DFT results

HSE predicts that a substitutional bismuth impurity at the tin site in La6Sn2NO (space group Fm-3m, cubic) (on 1 of 8 sublattice sites) has a substitution energy of 0.08 eV.